A surface Hf atom (bonded to 6 O, and to Cl of the adsorbate; 1.3 Å below the adsorbate-free surface's top heavy atom; one of 3 alike) beside reacted SiMe2Cl2 (split into C2H6ClSi (on Hf and O) and Cl (on Hf)) on pristine (-111) facet of m-HfO2 (surface coverage 0.76 nm⁻²) was studied in HSE06 ΔSCF on r2SCAN+rVV10 geometries (remark: its lab check passed, but had no case like this; other products may be lower; less sure for a transition metal in a compound), where its core-level Hf 4f7/2 binding-energy shift (relative to the substrate's own line) equals 0.15 eV.
The recoil ejection of S from the surface of initially bare Cu(110), then modified (added S: 11.2 per nm²) (kick along the outward normal to the S atom, which has 4 S-Cu bonds to the surface and is outermost, 0.72 nm² cell at 0 K) was studied in r2SCAN molecular dynamics (remark: this method missed its lab check on differences between elements' cohesive energies), where its threshold recoil energy equals 6.21 eV and its ratio of the threshold recoil energy to the frozen-atom removal energy equals 1.13.
Within ωB97M-V/SMD//B3LYP-D4 with no outer waters, [Cr(C2O4)2(H2O)2]⁻(aq) (octahedral, quartet, ligand bound by 4 carboxyl O; ligand, in any protonation state: oxalate) (remark: a structure keeps a stray imaginary mode) is found to have a HOMO energy of -9.900 eV, a LUMO energy (may be a diffuse state) of 0.654 eV, a continuum solvation energy of -399.9 kJ/mol and a dipole moment (about the center of mass) of 20.32 D.
Within HSE06 (relaxed in HSE06), H_i defect in amorphous In-W oxide, cation ratio In:W = 5:1 (averaged across samples) (remark: a learned potential made the glass; the activation energy is too high, to judge by measurements on In-Ga-Zn oxides) is found to have a long-range migration barrier from the deepest site (charge +1) of 1.39 eV.
the reaction CoCp2(g) + 3 Al(C2H5)3(g) → CoAl(s) + 2 AlCp(g) + 6 C2H4(g) + 3 C2H6(g) + 3/2 H2(g) was studied in RPBE//rev-vdW-DF2 (remark: this method missed its lab check, putting depositions too far uphill), where its electronic reaction energy equals 1.92 eV, its reaction free energy with each gas at 1 bar (200 °C) equals -3.77 eV, its reaction free energy with each gas at 1 bar (300 °C) equals -4.83 eV and its reaction free energy with each gas at 1 bar (400 °C) equals -5.86 eV.
Se_{O} in β-Ga2O3 (O site surrounded by 4 Ga atoms averaging 2.01 Å away, m_tot(q = +4) = 0 μB, m_tot(q = +3) = 1 μB, q = +3 not in its ground-state configuration) was studied in r²SCAN (remark: it has rearranged away from the named sites; one charge is never the lowest (negative U); an unsure charge correction; such values missed their lab check), where its relaxation energy (charge +4, from the geometry of charge +3) equals 1.76 eV, its Huang Rhys factor (charge +4, from the geometry of charge +3) equals 49, its effective phonon energy (charge +4, along the +4/+3 configuration coordinate) equals 32 meV and its effective phonon energy (charge +3, along the +4/+3 configuration coordinate) equals 36 meV.
Re_{i} in orthorhombic RhSi in Pnma was studied in r²SCAN (remark: not checked against measurements; it pushes an atom of Rh off its site), where its solution energy (against bulk Re) equals 4.05 eV.
Within r²SCAN, Ti transport along the (11-23)/[1-100] symmetric tilt grain boundary in hexagonal close-packed Ru (remark: this method missed its lab check) is found to have a segregation energy from its most stable site in bulk Ru (negative if bound) of -0.82 eV.
Within rev-vdW-DF2, AlI3 adsorbate on gamma-TiAl(110) (Al termination) precovered with F at 17.5 nm⁻² (in-plane cell area 1.37 nm²) (remark: the surface itself rearranges; the layer rearranges into a higher form than its reference, and a lower one may exist; it may split as it lands; the layer has a lower arrangement that the search missed; the search may have missed a lower arrangement of the layer; may include a further rebuilding of the surface) is found to have a shortest bond from adsorbate I to surface Al of 2.73 Å and a longest Al-I bond length within the adsorbate of 2.71 Å.
Within PBE0-D3(BJ)/SMD//B3LYP-D4, Si-O bond breaking in Si(CH2CH2CF3)(CH3)2-OSiH3 by acid hydrolysis with aqueous H3O⁺, as a cluster model of a silylated oxide or low-k film (plus 3 explicit H2O, etchant conc. 1 M, proceeding associatively) (remark: this method missed its lab check; in ωB97M-V/SMD it lies below a neighboring minimum, so is no barrier from that side; probably too high, as the hydronium must stay beside the bond) is found to have a Gibbs energy of the second transition state relative to the separated reactants (Si-O breaks, 25 °C) of 98.9 kJ/mol.
Within HSE06, the Sr_{La}–Al_{La} center in A-type La2O3 (charge 0, spin 1/2, about C1 symmetry, nucleus: Al with 4 O at 1.79 to 1.81 Å, part of the defect, 3.36 Å from the atom with the most spin) (remark: a lower, rearranged state exists; the isotropic part lacks core polarization) is found to have an isotropic ²⁷Al hyperfine coupling a of -4.37 MHz and an axial ²⁷Al hyperfine coupling b (A∥ = a + 2b) of 0.50 MHz.
Within r2SCAN on r2SCAN+rVV10 geometries, the reaction Al-O + HF → Al-F + H-O of one molecule with one Al-O bond in a-MgAl2O4 (for cleavage of an individual 1.76 Å Al–O bond chosen for a low-lying transition state, target Al bearing 4 O, departing O shared by 2 Al and 1 Mg at 109° and 151° to that bond) (remark: the same calculation in r2SCAN+rVV10 missed its lab check on reaction energies; a learned potential made the glass; other bonds change too; the search is unsure in glasses with a metal; the attacked bond doesn't fully break) is found to have a reaction energy (from the free gas and the empty glass, negative if favourable) of -0.63 eV.
Within HISS, Ge dangling-bond defect of the Ge_2O≡Ge type near the interface of Al2O3 on Ge(001) (0.9 Å into the Ge from interface 1, the upper (001) face of Ge against Al2O3, total charge 0, reaction: Ge• + H2 → Ge-H + H) (remark: one path at one site in one model; not checked against measurements) is found to have a reaction energy from separated reactants to separated products of 1.32 eV.
Within r2SCAN+rVV10, a cluster of 6 niobium atoms on the otherwise adsorbate-free (110) face of rutile TiO2 (prior to any reaction with the substrate) (remark: this method missed its lab check; rests on an intact structure that is metastable against reacting with the surface; depends on the slab's thickness) is found to have an energy of the heaped or upright form less the flat-lying form of -0.22 eV.
Within PBEsol ΔSCF on r2SCAN+rVV10 geometries, a C atom (in CH3; bonded to 3 H, and to Zn of the surface) of the adsorbed product of the step AlMe3 → AlMe2* + Me* on bare wurtzite ZnO(10-10) surface (surface coverage 0.75 nm⁻²) (remark: not checked against measurements; the product may have lower forms) is found to have a core-level C 1s binding-energy shift (relative to C bonded to 3 H and Al in gaseous AlMe3) of -1.52 eV.
Within r2SCAN-D4/SMD//B3LYP-D4, hydrolysis of the W–O bond in the WO3 cluster model WO2(OH)-OWO2OH by H2O in aqueous solution (model with 2 extra explicit waters, bond hydrolysis in pure water) (remark: this method missed its lab check; the change with temperature is unreliable; rough, as its top isn't a saddle; the metal has fewer neighbors than in many solids, so may react far more easily than its film; the metal may hold too few waters; ωB97M-V's barriers on metals are below measured ones; forms with a further bridge, which can be much lower, were left out) is found to have a log10 of the Eyring rate per bond in s⁻¹ (80 °C, in pure water) of 9.7 and a log10 of the Eyring rate per bond in s⁻¹ (160 °C, in pure water) of 10.2.
Within RPBE//rev-vdW-DF2, CHCHCHCHCCC on O-precovered Mo(110) (10.7 O/nm²) (in-plane cell area 1.12 nm²) (remark: the same calculation in rev-vdW-DF2 missed its lab check on clean surfaces; the layer rearranges into a higher form than its reference, and a lower one may exist; the layer has a lower arrangement that the search missed) is found to have a formation energy (against CH4(g) and H2(g)) of 11.68 eV and a change in adsorption energy from the clean surface (positive if weaker) of 3.62 eV.
Within rev-vdW-DF2 on r2SCAN+rVV10 geometries, the reaction W-O + H2O → W-OH + H-O of one molecule with one W-O bond in amorphous WO3 (mean over 3 typical bonds) (remark: barely checked against measurements; a learned potential made the glass; its cells are open ones, with large voids; probably about 0.2 eV too low, to judge by coupled cluster on molecules; the search is unsure in glasses with a metal; at some sites the attacked bond doesn't fully break; at some sites a higher saddle may lie on the way) is found to have a transition-state energy (relative to the free gas and the empty glass) of 0.46 eV.
Within LDA, polar orthorhombic (Pca21) Hf0.75Zr0.25O2 with Ga on 12.5% of the cation sites and compensating vacancies on 3.12% of the O sites (stress-free, one quasi-random Hf21Zr7Ga4O62 cell) (remark: not checked against measurements) is found to have a mean optical permittivity of 5.08.
Within HSE06 ΔSCF on r2SCAN+rVV10 geometries, a C atom (in C6H18BiClSbSi2; bonded to 3 H and Si; one of 6 alike) of the adsorbed product of the step O-BiCl2* + Sb(SiMe3)3 → O-BiCl(Sb(SiMe3)2)* + SiMe3Cl (earlier: BiCl3 binds at O-H and loses Cl as HCl) on α-cristobalite SiO2(101) with 4.9 Q³ silanols/nm² (surface coverage 0.61 nm⁻²) (remark: its lab check passed, but had no case like this; the product may have lower forms; less sure, as electrons probably drifted into a level that the hole pulls down) is found to have a core-level C 1s binding energy (from the vacuum level of the adsorbate-free surface, calibrated to one measured line) of 289.46 eV.
The band of the bend of GeH bonded to Ge and two Si (2 modes per cell) at the reacting site before the step CH3* + H* → CH4(g) (at two bonded surface atoms (Ge-CH3 and Ge-H)) on Si(110) with adsorbed H covering the rest of the surface (in-plane cell area of 1.3 nm²) was studied in PBEsol (remark: not checked against measurements; rough, from few k-points), where its infrared intensity (per cell, summed over both in-plane directions) equals 450 km/mol.
Within transition-state theory on r2SCAN+rVV10 with PBEsol's prefactor, a single Ir adatom on 1.5% biaxially tensile-strained Pt(111) (remark: not checked against measurements; functionals disagree on its spin; the slab's magnetism may be an artefact) is found to have a rate per path of hopping in the easiest direction (25 °C) of 4500 s⁻¹, a rate per path of hopping in the easiest direction (100 °C) of 280000 s⁻¹, a rate per path of hopping in the easiest direction (250 °C) of 3e+07 s⁻¹ and a rate per path of hopping in the easiest direction (400 °C) of 4e+08 s⁻¹.
the third transition state in the aqueous cleavage of the Si-Si bond of SiH3-SiH3 (a cluster model of silicon) by NH2O⁻ (3 further explicit waters, etchant at 1 mol/L, associative path; at this point: H transfer) was studied in B3LYP-D4/C-PCM, where its Si-Si distance (bond to the leaving group) equals 4.143 Å and its magnitude of the imaginary frequency equals 950 cm-1.
an added Cr atom in a-SiCN:H (H content 39 at.%) (ground-state site in each structural model, averaged over models) was studied in DD-PBE0 on r2SCAN geometries (remark: not checked against measurements; the glass is a bond-switching model; inside a band), where its transition level above valence band (+3/+2) equals -0.13 eV.